Calculations on HgTi₅B₈ (P6̄m2) with phonons alone in r²SCAN, at 300 K yield an electronic mean free path ℓ at T = 300 K calculated with r²SCAN of 22.5 nm.

Calculations on ordered HfSn₀.₂₅Ge₀.₇₅Te (P4̄2m) with phonons alone in r²SCAN, at 300 K yield an electronic mean free path ℓ at T = 300 K calculated with r²SCAN of 18.1 nm.

With phonons alone in r²SCAN, at 300 K, we obtain for LaN₂ (C2/c) an electronic mean free path ℓ at T = 300 K calculated with r²SCAN of 4.8 nm.

With phonons alone in r²SCAN, at 300 K, we obtain for ScZr2N3 (Immm) an electronic mean free path ℓ at T = 300 K calculated with r²SCAN of 7.8 nm.

With phonons alone in r²SCAN, at 300 K, we obtain for Ni3InGa2 (P6/mmm) an electronic mean free path ℓ at T = 300 K calculated with r²SCAN of 16.8 nm.

Calculations on Al₁₀Ga₃ZnHfSc (P4mm) with phonons alone in r²SCAN, at 300 K yield an electronic mean free path ℓ at T = 300 K calculated with r²SCAN of 7.4 nm.

Calculations on Zr₂B₂C (R3̄m) with phonons alone in r²SCAN, at 300 K yield an electronic mean free path ℓ at T = 300 K calculated with r²SCAN of 35.8 nm.

Calculations on Ta₄CN₃ (P6̄m2) with phonons alone in r²SCAN, at 300 K yield an electronic mean free path ℓ at T = 300 K calculated with r²SCAN of 6.2 nm.